crystal, system, theory, remark, "common logarithm of an upper bound to k in s⁻¹ at 300 °C, N2 bath gas at 100 Pa"
gas-phase reaction Al(dmap)Cl2 → Al(CH3NCH2CH(CH3)O)Cl2 + CH3, dmap: 1-dimethylamino-2-propoxide, a collision-limit estimate on PBE0-D3(BJ) with Lindemann falloff, not checked against measurements, -8.9
gas-phase reaction CH3N(CH3)CHCH2 → CH3NCHCH2 + CH3, -, a collision-limit estimate on CCSD(T)//PBE0-D3(BJ) with Lindemann falloff, not checked against measurements, -7.3
gas-phase reaction SiClF3 → SiF3 + Cl, -, a collision-limit estimate on r²SCAN-D4//PBE0-D3(BJ) with Lindemann falloff, not checked against measurements, -27.3
gas-phase reaction Al(C2H5)Br2 → Al(CH2)Br2 + CH3, -, a collision-limit estimate on PBE0-D3(BJ) with Lindemann falloff, not checked against measurements, -12.7
gas-phase reaction AlCpI2 → AlCpI + I, -, a collision-limit estimate on r²SCAN-D4//PBE0-D3(BJ) with Lindemann falloff, not checked against measurements, -10.2
gas-phase reaction Ti(CH3)Cl3 → TiCl3 + CH3, -, a collision-limit estimate on ωB97M-V//PBE0-D3(BJ) with Lindemann falloff, not checked against measurements, -1.9
gas-phase reaction Al(CH3)Br2 → Al(CH3)Br + Br, -, a collision-limit estimate on r²SCAN-D4//PBE0-D3(BJ) with Lindemann falloff, not checked against measurements, -20.9
gas-phase reaction NH3 → NH2 + H, -, a collision-limit estimate on ωB97M(2)//PBE0-D3(BJ) with Lindemann falloff, not checked against measurements, -29.8
gas-phase reaction W((CH3)3CN)2(N(CH3)2)2 → W((CH3)3CN)(N(CH3)2)2 + (CH3)3CN, -, a collision-limit estimate on ωB97M(2)//PBE0-D3(BJ) with Lindemann falloff, "not checked against measurements; a species has a lower, rearranged form; the products need a change of spin", -27.7
gas-phase reaction N(CH3)3 → CH3N(CH2)CH3 + H, -, a collision-limit estimate on CCSD(T)//PBE0-D3(BJ) with Lindemann falloff, not checked against measurements, -17.6
gas-phase reaction Al(acac)Cl2 → Al(CH3)Cl2 + CH3C(O)CHCO, acac: acetylacetonate, transition-state theory on CCSD(T)//PBE0-D3(BJ) with Lindemann falloff, "the same calculation in ωB97M-V missed its lab check on main-group rates; the saddle lies below the separated products; a bond opens before this saddle, over an unknown barrier", -12.7
gas-phase reaction Al(CH3CH(CH2)CH3)2Br → Al(CH3CH(CH2)CH3)Br + CH3CH(CH2)CH3, -, a collision-limit estimate on r²SCAN-D4//PBE0-D3(BJ) with Lindemann falloff, not checked against measurements, -6.3
gas-phase reaction Al(C2H5)2(MeCp) → Al(C2H5)(MeCp)(CH2) + CH3, -, a collision-limit estimate on PBE0-D3(BJ) with Lindemann falloff, not checked against measurements, -11.7
gas-phase reaction Ru(EtCp)2 → Ru(cyclo[C(CH2)CHCHCHCH])(EtCp) + CH3, -, a collision-limit estimate on ωB97M-V//PBE0-D3(BJ) with Lindemann falloff, not checked against measurements, -11.7
gas-phase reaction AlHBr2 → AlHBr + Br, -, a collision-limit estimate on ωB97M-V//PBE0-D3(BJ) with Lindemann falloff, not checked against measurements, -24.9
gas-phase reaction Ni(Me-amd)2 → Ni(CH3NC(CH3)NCH2) + HMe-amd, "HMe-amd: N,N'-dimethylacetamidine, Me-amd: N,N'-dimethylacetamidinate", transition-state theory on PBE0-D3(BJ) with Lindemann falloff, "the same calculation in ωB97M-V missed its lab check on main-group rates; the saddle lies below the separated products; a ground state's spin is unsure; a bond opens before this saddle, over an unknown barrier", -6.6